Calculated properties

We ran PET-OMat-S (machine-learned potential) on Hf<sub>3</sub>Nb<sub>2</sub>N<sub>5</sub> (R-3m) (-1% [1-100] uniaxial strain) and found that its total energy per atom referenced to zero strain is 0.843 meV per atom and its σ<sub>uniaxial</sub> (tensile > 0) is -2.487 GPa.
When Ge<sub>3</sub>SiC (R3m) (-3% strain along the [0001] axis, no transverse cell relaxation) is calculated with GFN1-xTB (tight binding), the total energy per atom referenced to zero strain is 10.28 meV per atom and the σ<sub>uniaxial</sub> (tensile > 0) is -5.817 GPa.
When Ge<sub>2</sub>SiN<sub>4</sub> (Imma) (-2% (001) biaxial strain) is calculated with SevenNet-0+D3(BJ) (machine-learned potential), the total energy per atom referenced to zero strain is 8.794 meV per atom and the mean biaxial stress (tension positive) is -7.697 GPa.
When TiSiO<sub>4</sub> (C2) (biaxially strained by +1.5% in the (001) plane, cell otherwise fixed) is calculated with rigid-ion Morse (force field), the total energy per atom referenced to zero strain is 6.872 meV per atom and the mean biaxial stress (tension positive) is 3.578 GPa.
When Pt<sub>6</sub>PbSb (P4/mmm) (-1.5% [110] uniaxial strain) is calculated with PET-OMat-S (machine-learned potential), the total energy per atom referenced to zero strain is 0.959 meV per atom and the σ<sub>uniaxial</sub> (tensile > 0) is -1.333 GPa.
When TiNbRu<sub>4</sub>Al<sub>2</sub> (P4/mmm) (+1% (001) biaxial strain) is calculated with PET-OMAD-S (machine-learned potential), the total energy per atom referenced to zero strain is 3.611 meV per atom and the mean biaxial stress (tension positive) is 4.071 GPa.
When Ga<sub>7</sub>AlP<sub>3</sub>As<sub>5</sub> (Cm) (+1.6% (001) biaxial strain) is calculated with PET-OMAD-S+D3(BJ) (machine-learned potential), the total energy per atom referenced to zero strain is 4.367 meV per atom and the mean biaxial stress (tension positive) is 2.023 GPa.
We ran GFN1-xTB (tight binding) on a sheet of W2S3Se (+1% uniaxial strain in its plane, at right angles to a shortest lattice vector) and found that its total energy per atom referenced to zero strain is 1.021 meV per atom and its 2D uniaxial stress σ (positive in tension) is 1.073 N/m.
We ran PET-MAD-S 1.6 (machine-learned potential) on HfTa<sub>2</sub>NbC<sub>4</sub> (Cm) (-1.5% (001) biaxial strain) and found that its total energy per atom referenced to zero strain is 8.588 meV per atom and its mean biaxial stress (tension positive) is -8.150 GPa.
When sillimanite (Al2SiO5) (Pnma) (+1.6% biaxial strain in the (100) plane, other dimensions held) is calculated with rigid-ion Morse (force field), the total energy per atom referenced to zero strain is 7.166 meV per atom and the mean biaxial stress (tension positive) is 6.918 GPa.
When Ca<sub>3</sub>Zr<sub>3</sub>Sn<sub>2</sub>C<sub>2</sub> (P-4m2) (+0.5% (100) biaxial strain) is calculated with SevenNet-0 (machine-learned potential), the total energy per atom referenced to zero strain is 0.454 meV per atom and the mean biaxial stress (tension positive) is 0.676 GPa.
We ran DFT (LDA) on InGaMgO4 (R3m) (+2.4% shear strain between [1-100] and [0001]) and found that its total energy per atom referenced to zero strain is 1.431 meV per atom and its shear stress is 1.689 GPa.
We ran PET-OMat-S (machine-learned potential) on NbMo (Cmmm) (+3% biaxial strain in the (100) plane) and found that its total energy per atom referenced to zero strain is 31.65 meV per atom and its mean biaxial stress (tension positive) is 9.784 GPa.
When Ga<sub>4</sub>SbAs<sub>3</sub> (P-43m) (-3% [110] uniaxial strain) is calculated with PET-OMAD-S (machine-learned potential), the total energy per atom referenced to zero strain is 6.686 meV per atom and the σ<sub>uniaxial</sub> (tensile > 0) is -2.979 GPa.
When AlCu (R-3m) (+1.2% [0001] uniaxial strain) is calculated with PET-OMat-S (machine-learned potential), the total energy per atom referenced to zero strain is 1.556 meV per atom and the σ<sub>uniaxial</sub> (tensile > 0) is 2.898 GPa.
We ran PET-OMAD-S (machine-learned potential) on CsGa<sub>7</sub> (R-3m) (-1.5% [1-100] uniaxial strain) and found that its total energy per atom referenced to zero strain is 1.101 meV per atom and its σ<sub>uniaxial</sub> (tensile > 0) is -0.947 GPa.
When TiWTe<sub>8</sub> (P422) (-1.2% (001) biaxial strain) is calculated with MACE-MPA-0 (machine-learned potential), the total energy per atom referenced to zero strain is 2.694 meV per atom and the mean biaxial stress (tension positive) is -1.269 GPa.
We ran DFT (PBEsol) on In5GaN6 (P3m1) (-2% uniaxial strain along [11-20]) and found that its total energy per atom referenced to zero strain is 3.042 meV per atom and its σ<sub>uniaxial</sub> (tensile > 0) is -3.245 GPa.
We ran PET-OMat-S (machine-learned potential) on Co<sub>3</sub>NiSi<sub>4</sub> (R3) (+3% (0001) biaxial strain) and found that its total energy per atom referenced to zero strain is 22.26 meV per atom and its mean biaxial stress (tension positive) is 10.49 GPa.
We ran PET-OMat-S (machine-learned potential) on an ultrathin sheet of In<sub>2</sub>TeSe (biaxially strained in plane by +1.5%) and found that its total energy per atom referenced to zero strain is 3.134 meV per atom and its mean in-plane 2D stress (positive = tensile) is 0.827 N/m.
When GaBPSb (P3m1) (+1.6% (10-10) biaxial strain) is calculated with PET-MAD-S 1.6 (machine-learned potential), the total energy per atom referenced to zero strain is 6.486 meV per atom and the mean biaxial stress (tension positive) is 3.246 GPa.
When Zr<sub>2</sub>Ni (I4/mcm) (biaxially strained by +2.4% in the (001) plane, cell otherwise fixed) is calculated with EAM (force field), the total energy per atom referenced to zero strain is 15.95 meV per atom and the mean biaxial stress (tension positive) is 5.616 GPa.
We ran EAM (force field) on TaMo (Cmmm) (biaxially strained by +2.25% in the (100) plane, cell otherwise fixed) and found that its total energy per atom referenced to zero strain is 25.83 meV per atom and its mean biaxial stress (tension positive) is 10.43 GPa.
When SnSi<sub>4</sub>Ge<sub>5</sub> (I-4m2) (-1% [001] uniaxial strain) is calculated with GFN1-xTB (tight binding), the total energy per atom referenced to zero strain is 0.488 meV per atom and the σ<sub>uniaxial</sub> (tensile > 0) is -0.649 GPa.
When Ni<sub>7</sub>Si<sub>4</sub> (P-6m2) (-1.5% (0001) biaxial strain) is calculated with PET-OMat-S (machine-learned potential), the total energy per atom referenced to zero strain is 6.781 meV per atom and the mean biaxial stress (tension positive) is -6.496 GPa.
We ran DFT (r2SCAN) on Hg<sub>4</sub>MgSeTe<sub>4</sub> (I-4) (+1.5% [110] uniaxial strain) and found that its total energy per atom referenced to zero strain is 0.717 meV per atom and its σ<sub>uniaxial</sub> (tensile > 0) is 0.465 GPa.
We ran DFT (LDA) on Sn<sub>4</sub>S<sub>5</sub>Se<sub>3</sub> (Cm) (-3% (100) biaxial strain) and found that its total energy per atom referenced to zero strain is 11.23 meV per atom and its mean biaxial stress (tension positive) is -2.707 GPa.
We ran PET-OMAD-S (machine-learned potential) on ZnO (-2% [0001] uniaxial strain) and found that its total energy per atom referenced to zero strain is 2.204 meV per atom and its σ<sub>uniaxial</sub> (tensile > 0) is -2.784 GPa.
When TaNbRu<sub>2</sub>Co<sub>2</sub> (Imm2) (-0.5% [010] uniaxial strain) is calculated with MACE-MPA-0 (machine-learned potential), the total energy per atom referenced to zero strain is 0.270 meV per atom and the σ<sub>uniaxial</sub> (tensile > 0) is -1.162 GPa.
When Ti<sub>2</sub>Nb<sub>2</sub>VN<sub>5</sub> (I4mm) (-1% (100) biaxial strain) is calculated with BLYP (remark: doubtful), the total energy per atom referenced to zero strain is 2.772 meV per atom.
When InGaTe<sub>2</sub> (I4/mcm) (+1.2% (001) biaxial strain) is calculated with DFT (PBE), the total energy per atom referenced to zero strain is 1.053 meV per atom and the mean biaxial stress (tension positive) is 0.410 GPa.
We ran DFT (PBEsol) on Hf4Sn2SiGeO16 (P-4m2) (-3% uniaxial strain along [100]) (remark: doubtful: the cells may differ in a second way, such as a distortion that only some of them made, so their differences needn't come from the stated change) and found that its total energy per atom referenced to zero strain is 6.891 meV per atom and its σ<sub>uniaxial</sub> (tensile > 0) is -7.399 GPa.